First-principles data

* B2 RuV (space group #221), Al_V, site fraction 1/16: SevenNet-0 (machine-learned potential) substitution energy -1.51 eV
* Au₄MgSc₂Sr (space group #166), Ti_Sc, site fraction 1/8: r2SCAN+SOC (remark: doubtful: it includes the strain energy of another functional's geometry) substitution energy 1.06 eV
* AsC₂Hf₄Sb (space group #187), Ti_Hf (site 1 of 2), site fraction 1/16: GGA-PBEsol substitution energy 0.29 eV
* As2SSe2 (space group C2/m), Te substituting for Se (3-fold site), 1 in 12: rVV10 substitution energy 0.34 eV
* MgZn3Se2Te2 (space group P3m1), Fe substituting for Zn (next to 1 Se and 3 Te), 1 in 12: HSE (remark: doubtful: it includes the strain energy of another functional's geometry) substitution energy 0.51 eV
* Cu₂MnS₄Si (space group #31), Sb_S (site 2 of 3), site fraction 1/16: SevenNet-0 (machine-learned potential) substitution energy 2.06 eV
* CaITeTl, Se_I in a sheet, site fraction 1/9: LDA (remark: doubtful: it includes the strain energy of another functional's geometry) substitution energy 2.27 eV
* AgBa₂O₄Sc (space group #123), Cd_Sc, site fraction 1/4: r²SCAN substitution energy 8.21 eV
* CdCN2 (space group R-3m), Ru substituting for Cd, 1 in 8: PET-OMAD-S (machine-learned potential) substitution energy 1.66 eV
* Cr₃Ta₄ (space group #65), W_Ta (15-fold site), site fraction 1/16: r²SCAN substitution energy 0.43 eV
* rock-salt indium phosphide, Te_P, site fraction 1/27: HSE (remark: doubtful: it includes the strain energy of another functional's geometry) substitution energy -0.47 eV
* Pd₃S (space group #63), Mo_Pd (10-fold site), site fraction 1/24: r²SCAN substitution energy 0.73 eV
* Ge₂Sb₄Se₃Te₅ (space group #8), I_Se (next to 3 Sb), site fraction 1/9: rVV10 substitution energy 0.07 eV
* β-cristobalite silica (space group #122), Cr_Si, site fraction 1/16: HSE substitution energy 3.92 eV
* MoS₂Se₂Ti (space group #156), Br_S (next to 3 Ti), site fraction 1/8: r2SCAN+D3(BJ) substitution energy -0.12 eV
* Ni₂PtRuSi₈ (space group #2), Li_Ni, site fraction 1/6: HSE (remark: doubtful: it includes the strain energy of another functional's geometry) substitution energy 2.56 eV
* CsLaTe₂ (space group #166), S_Te, site fraction 1/14: r2SCAN+D3(BJ)-ATM substitution energy -0.78 eV
* CaInMgSc (space group #216), Hf_Sc, site fraction 1/8: PET-OMat-S (machine-learned potential) substitution energy 1.07 eV
* scheelite hafnium germanate, Ir_Hf, site fraction 1/10: vdW-DF (remark: doubtful: it includes the strain energy of another functional's geometry) substitution energy 11.31 eV
* B₂Mg₂Rh₅Zn (space group #127), Cd_Mg, site fraction 1/8: r²SCAN substitution energy 1.07 eV
* Ba₅BiGe₂ (space group #69), As_Ge, site fraction 1/8: LDA (remark: doubtful: it includes the strain energy of another functional's geometry) substitution energy -1.24 eV
* InRu₃Y₄ (space group #123), Ga_In, site fraction 1/4: rMS-RPBEl (remark: doubtful: it includes the strain energy of another functional's geometry) substitution energy -0.32 eV
* Al₃Ru₂ (space group #139), Au_Al (next to 6 Al and 8 Ru), site fraction 1/15: HSE (remark: doubtful: it includes the strain energy of another functional's geometry) substitution energy 2.89 eV
* Nb2Fe3Co (space group R-3m), Au substituting for Co, 1 in 4: SevenNet-0 (machine-learned potential) substitution energy 1.19 eV